nickel monogermanide (space group P6/mmm, No. 191) | r²SCAN | elastic shear modulus: 64.4 GPa | Young's modulus E: 169 GPa | Poisson's coefficient ν: 0.31 | density: 7.84 g/cm3 | bulk modulus −V(∂P/∂V): 152 GPa | elastic anisotropy index Aᵁ: 0.10
ScMnNiGe<sub>2</sub> (space group I-4m2, No. 119) | r²SCAN | 3d-projected electron count per Sc site in the occupied bands: 1.9 | centre of gravity of the occupied Sc 3d states with respect to the Fermi energy: -2.19 eV | 3d-projected electron count per Mn site in the occupied bands: 5.7 | centre of gravity of the occupied Mn 3d states with respect to the Fermi energy: -3.07 eV | 3d-projected electron count per Ni site in the occupied bands: 8.9 | centre of gravity of the occupied Ni 3d states with respect to the Fermi energy: -2.18 eV